{"compound": "monoclinic AlGaCl₆", "space_group": "C2, monoclinic", "system": "sheet, 2 layers", "method": "PBE+D4", "remark": "doubtful", "electron effective mass [electron masses]": 1.18}
{"compound": "vacancy-ordered double perovskite Cs2TeCl6", "space_group": "Fm-3m", "method": "PBE+D3(BJ)", "electron effective mass [electron masses]": 0.65}
{"compound": "V₂MoO₈", "system": "sheet", "method": "r2SCAN+D3(BJ)", "electron effective mass [electron masses]": 1.00}
{"compound": "RbAgB2F8", "space_group": "Amm2", "method": "DFT-PBEsol", "electron effective mass [electron masses]": 0.89}